Calculated properties

Al₆Ag₃TaTi₂ in No. 107, neutral Ti on the Ta site (TiTa), supercell size: 48 atoms by r²SCAN => mean outward shift of the defect site's first shell of neighbours -0.003 Å, largest shift of a host atom 0.033 Å
PdCsBr₃ in No. 15, (110) surface, 19.0 Å thick layer by LDA => calculated band gap 0.78 eV
TlFe₂Se₂ in No. 139, (100) surface, 7.2 Å thick layer by HSE12s => magnetic moment 1.40 μB/atom
Sn₅MgTe₆ in No. 12 by HSE => calculated smallest direct gap 0.665 eV, hole mass (harmonic mean over directions) 0.127 m_e
Mo₂PbCa₃O₁₀ in No. 25 by r2SCAN+rVV10 => median energy of the optical transitions 7.164 eV
Ag₂MgSiS₄ in No. 121, neutral Mg vacancy defect (VMg), supercell size: 32 atoms by r2SCAN+D4 (remark: doubtful: the moment doesn't fit the electron count, so bands are partly filled on this k-mesh) => net spin moment of the cell 1.778 μB, largest spin moment on one atom 0.105 μB
Zn₂Rh₄Sr₃, film with its surfaces parallel to the (001) planes, approximately 8 Å thick, indexed in the ordered unit cell, with Ir on the outermost Rh sites by LDA (VWN) => magnetic moment 0.00 μB/atom
Pb₂Cs₄Cl₄I₃Br in No. 38 by BEEF-vdW => volume 46.8 Å³/atom